Computed values

compound	system	theory	remark	s-like net spin within the atom's PAW radius [electrons]	on-site p spin magnetisation within the PAW radius [electrons]	local d spin magnetization in the PAW sphere [electrons]
amorphous InGaZnO4 of low density (5.53 g/cm³)	In atom (neighbours O at 2.05, 2.07, 2.08, 2.15 and 2.44 Å; nearest metal Zn at 3.00 Å; 4.94 Å from the defect) at an O vacancy (charge +1; the missing O was bonded to 1 In, 1 Ga and 1 Zn; nearest metals Ga at 1.7 Å, Zn at 1.9 Å, In at 2.3 Å, Ga at 2.8 Å and Ga at 3.3 Å)	HSE06 on r2SCAN geometries	a learned potential made the glass; this form is never the stable one in HSE06	0.003	0.004	0.001
amorphous In-Ga-Zn oxide (In:Ga:Zn = 1:4:1)	Ga atom (neighbours O at 1.90, 1.93, 1.93, 1.98 and 2.02 Å; nearest metal Ga at 2.97 Å; 3.43 Å from the defect) at interstitial H (charge 0; as H on metal; nearest metals Zn at 2.0 Å, Ga at 2.1 Å, Ga at 2.6 Å, Ga at 2.9 Å and Ga at 3.2 Å)	HSE06 on r2SCAN geometries	a learned potential made the glass; this form is never the stable one in HSE06	-0.001	-0.001	0.000